| Crystal | Space group | System | Theory | Remark | Result | experimental value |
|---|---|---|---|---|---|---|
| P2/c MgWO4(110) on P21/m HfSe3(10-1) | - | - | r2SCAN+rVV10 with HSE06 band edges | - | ΔEv (MgWO₄ relative to HfSe₃) -3.48 eV; ΔEc (MgWO₄ relative to HfSe₃) 0.510 eV | - |
| R3c BiFeO3(11-20) on P42/mnm SnO2(100) | - | - | r2SCAN+rVV10 with HSE06 band edges | - | ΔEv (BiFeO₃ relative to SnO₂) 0.905 eV; ΔEc (BiFeO₃ relative to SnO₂) 1.43 eV | - |
| F4̄3m CdSe(100)/P4/nmm AcOBr(001) heterojunction | - | - | r2SCAN+rVV10 with HSE06 band edges | - | ΔEv (CdSe relative to AcOBr) 1.60 eV; ΔEc (CdSe relative to AcOBr) -2.19 eV | - |
| La4Mg | I4/mmm | - | r2SCAN | - | formation enthalpy -0.07 eV/atom | - |
| Fm3̄m Pd(100)/P3̄1m Ta₂N(0001) interface, lattice match 4 | - | - | r2SCAN+rVV10 | - | work of separation W_sep 6.04 J m-2; minimum distance across the interface d_min 2.55 Å; ΔΦ (Pd relative to Ta₂N) 0.289 eV | - |
| Pm-3m LaMg(100) on Fm-3m Na2O(111) | - | - | r2SCAN+rVV10 | - | minimum distance across the interface d_min 2.08 Å; interface dipole Δ 1.05 eV | - |
| P63/mmc La(0001) on I4/mmm Sr4As2O(101) | - | - | r2SCAN+rVV10 | this method failed a lab check: work of separation | work of separation W_sep 1.04 J m-2 | - |
| R3c BiFeO₃(112̄0)/Fd3̄m MgAl₂O₄(110) heterojunction | - | - | r2SCAN+rVV10 with HSE06 band edges | - | ΔEv (BiFeO₃ relative to MgAl₂O₄) 1.48 eV; ΔEc (BiFeO₃ relative to MgAl₂O₄) -2.41 eV | - |
| R3̄c Al₂O₃(011̄2)/P6₃mc ZnO(101̄0) heterojunction | - | - | r2SCAN+rVV10 with HSE06 band edges | - | ΔEv (Al₂O₃ relative to ZnO) -1.74 eV; ΔEc (Al₂O₃ relative to ZnO) 3.93 eV | the interface of ZnO with Al2O3: valence band offset = 0 eV (in size, ZnO is Al-doped) |
| C14 VBe2 | P63/mmc | (0001) surface | r2SCAN | - | specific surface energy 2.82 J m-2 | - |
| PdSi/In₂AsP(110) | - | - | r2SCAN | - | interfacial energy per unit area (γ_int) 0.639 J m-2 | - |
| P42/mnm Ti2N(110) on I4/mmm Ba2HfS4(110) | - | - | r2SCAN+rVV10 with HSE06 band edges | this method failed a lab check: a barrier's change between two metals on one substrate | Ec − EF at the interface -0.498 eV; EF − Ev at the interface 2.12 eV | - |
| bilayer with antimonene on top of PbI₂ | - | - | r2SCAN+rVV10 with HSE06 band edges | - | ΔEc (antimonene relative to PbI₂) 0.837 eV | - |
| Pd(111)/single-layer ZrSe₂ contact | - | - | r2SCAN+rVV10 | - | unrelaxed W_sep 1.32 J m-2; monolayer–substrate separation 2.25 Å; contact work function 5.30 eV; ΔE_vac on adding the sheet -0.0864 eV | - |
| C2/m Ga₂O₃(100)/P4/nmm ThOTe(001) interface | - | - | r2SCAN+rVV10 | - | work of separation W_sep 0.334 J m-2; minimum distance across the interface d_min 3.24 Å; interface dipole Δ 0.307 eV | - |
| junction between SrTi₀.₇₅Ge₀.₂₅O₃ and KNbO₃ (substrate: SrTiO₃(001)) | - | - | a dielectric-dependent hybrid + spin-orbit coupling | this method failed a lab check: barrier for electrons | ΔEc (KNbO₃ relative to SrTi₀.₇₅Ge₀.₂₅O₃) -0.809 eV | - |